Compound, Space group, System, Theory, Result
SeO₂, Pmc2₁, "point defect P_{Se} (site 2 of 2), 1 out of 8", MACE-MPA-0+D3(BJ) (machine-learned potential), substitutional energy -1.96 eV
Al₂Se₃, Imm2, "(110) slab, slab thickness = 7.3 Å", PET-OMat-S (machine-learned potential), γ_surf 0.35 J m⁻²